compound & case & method & remark & Gibbs free energy increase at 25 °C between the two points that define the ωB97M-V barrier [kJ mol⁻¹] \\
\hline
aqueous cleavage of the Sn-O bond of Sn(CH3)2(OH)-OSn(OH)2CH3 (a cluster model of a tin-oxo resist) by F⁻ & 3 additional explicit water molecules, 1 M etchant, pathway in which the metal first binds the incoming group & B3LYP-D4/C-PCM & this method missed its lab check; rough, as its top isn't a saddle; the metal has fewer neighbors than in many solids, so may react far more easily than its film; the metal may hold too few waters; ωB97M-V's barriers on metals are below measured ones; forms with a further bridge, which can be much lower, were left out & 32.3 \\